Computed values

## BiZnF6 (space group R-3)
r2SCAN results
colour CIELAB (L*): 54
colour CIELAB (a*): -25
colour CIELAB (b*): 53
colour CIELAB (C*): 59

## Ca3Ge2Si2 (space group C2/m)
r2SCAN results
colour CIELAB (L*): 70
colour CIELAB (a*): 3
colour CIELAB (b*): -6
colour CIELAB (C*): 6

## Ca3Zn2Sb4 (space group C2/m)
r2SCAN+rVV10 results
colour CIELAB (L*): 72
colour CIELAB (a*): -1
colour CIELAB (b*): -4
colour CIELAB (C*): 4

## MgCu2-type NpNi2
r2SCAN results
colour CIELAB (L*): 80
colour CIELAB (a*): 1
colour CIELAB (b*): -1
colour CIELAB (C*): 2